gaseous Sc(C5H4SiMe3)3 (C5H4SiMe3 has SMILES C[Si](C)(C)c1cc[cH-]c1), from the crystal with space group Pbca, 8 formula units per primitive cell, hypothetical packing copied from the Lu analogue
functional: r2SCAN on an unrelaxed geometry taken from a crystal
energy of the S = 1 state relative to the S = 0 state: 186 kJ mol⁻¹